DFT results

Task: estimate the HSE06 with spin-orbit coupling result for CsMgZnBiSe in C2221 (donors: 10, acceptors: 10, bias: 0.3).
Answer: calculated smallest vertical gap relative to the band gap Eg 0.01 eV and m*_DOS,e (n side) 0.22 m_e

Q: What does HSE06 with spin-orbit coupling give for Ag2MgSiSe4 in I-4 (donors: 10, acceptors: 10, bias: 0.3)?
A: The calculated smallest vertical gap relative to the band gap Eg is 0.05 eV and the m*_DOS,e (n side) is 0.21 m_e.

Q: What does HSE06 with spin-orbit coupling give for MgInAsSe in P3m1 (donors: 5, acceptors: 5, bias: 0.3)?
A: The calculated smallest vertical gap relative to the band gap Eg is 0.00 eV and the m*_DOS,e (n side) is 0.13 m_e.